{"formula": "intermetallic Sc2Ni15Ir2", "sg": "R-3m", "xc": "r2SCAN", "electronic density of states N(E_F) with SO coupling [per eV per atom]": 1.02, "cohesion energy calculated with SO coupling [eV atom⁻¹]": 4.86}
{"formula": "Ti4SiC2Sb", "sg": "P-6m2", "xc": "r2SCAN", "electronic density of states N(E_F) with SO coupling [per eV per atom]": 0.47}
{"formula": "barium platinum phosphide Ba2PtP3", "sg": "P21/c", "xc": "r²SCAN+rVV10", "electronic density of states N(E_F) with SO coupling [per eV per atom]": 0.42}
{"formula": "intermetallic Pd6Pt5Cu", "sg": "Cmmm", "xc": "r2SCAN", "electronic density of states N(E_F) with SO coupling [per eV per atom]": 1.48}
{"formula": "intermetallic PdPt14Zn", "sg": "Amm2", "xc": "r2SCAN", "electronic density of states N(E_F) with SO coupling [per eV per atom]": 1.45}
{"formula": "yttrium palladium antimonide YPd6Sb", "sg": "P4/mmm", "xc": "r2SCAN", "electronic density of states N(E_F) with SO coupling [per eV per atom]": 0.41}
{"formula": "intermetallic Y11Mg9Pt4", "sg": "Cmmm", "xc": "r2SCAN", "electronic density of states N(E_F) with SO coupling [per eV per atom]": 0.86, "cohesion energy calculated with SO coupling [eV atom⁻¹]": 3.93}
{"formula": "KCuI2Br6", "sg": "P-1", "xc": "r²SCAN+rVV10", "electronic density of states N(E_F) with SO coupling [per eV per atom]": 0.17}
{"formula": "Mg2IrGa3", "sg": "R-3m", "xc": "r2SCAN", "electronic density of states N(E_F) with SO coupling [per eV per atom]": 0.34}
{"formula": "Ba3Pt2Sn7", "sg": "Cmmm", "xc": "r2SCAN", "electronic density of states N(E_F) with SO coupling [per eV per atom]": 0.52}
{"formula": "tetragonal Mn2Sb", "sg": "P4/nmm", "xc": "r2SCAN", "electronic density of states N(E_F) with SO coupling [per eV per atom]": 0.54}
{"formula": "intermetallic TaAl4", "sg": "I4/m", "xc": "r2SCAN", "electronic density of states N(E_F) with SO coupling [per eV per atom]": 0.54, "cohesion energy calculated with SO coupling [eV atom⁻¹]": 4.56}